[SCAN+rVV10] MnFeAuAl3 in I4/mmm, No. 139: density of electronic states g(E) within roughly 0.4 eV on either side of the Fermi level = 0.504 states/eV per atom, spin polarization P close to the Fermi level = -34.38 %, largest atomic spin magnetic moment = 3.145 μB
[r2SCAN] Nb2MoPt in Immm, No. 71: density of electronic states g(E) within roughly 0.4 eV on either side of the Fermi level = 1.035 states/eV per atom
[PBEsol] NiPt2Co in P4/mmm, No. 123: density of electronic states g(E) within roughly 0.4 eV on either side of the Fermi level = 1.323 states/eV per atom, spin polarization P close to the Fermi level = -53.59 %, max. Γ phonon freq. (computed cell) = 257.7 cm⁻¹, largest atomic spin magnetic moment = 1.924 μB
[PBEsol] Ti3TaNb2Mo3Al3 in Cmm2, No. 35: density of electronic states g(E) within roughly 0.4 eV on either side of the Fermi level = 0.564 states/eV per atom, G_VRH = 78.48 GPa, polycrystalline Young's modulus (Hill) = 203.3 GPa, max. Γ phonon freq. (computed cell) = 327.5 cm⁻¹, TiNbMoAl–TiTaMoAl mixing energy (P4mm endmembers as reference) = 0.228 meV per atom, Poisson's ratio (Voigt–Reuss–Hill average) = 0.295
[r2SCAN] HfTiNbPd in Cmm2, No. 35: density of electronic states g(E) within roughly 0.4 eV on either side of the Fermi level = 0.924 states/eV per atom
[PBEsol] TiTaVC2 in C2, No. 5 (remark: doubtful: it relaxed to a cell whose proportions differ from the given one's by over 8%): density of electronic states g(E) within roughly 0.4 eV on either side of the Fermi level = 0.469 states/eV per atom, max. Γ phonon freq. (computed cell) = 817.7 cm⁻¹, TiTa2C2–TiV2C2 mixing energy (Immm endmembers as reference) = 37.49 meV per atom
[optB88-vdW] Li3CaRu2Ga6 in R3m, No. 160: density of electronic states g(E) within roughly 0.4 eV on either side of the Fermi level = 0.433 states/eV per atom
[optPBE-vdW] NbSn2PtS8 in P2/m: density of electronic states g(E) within roughly 0.4 eV on either side of the Fermi level = 0.297 states/eV per atom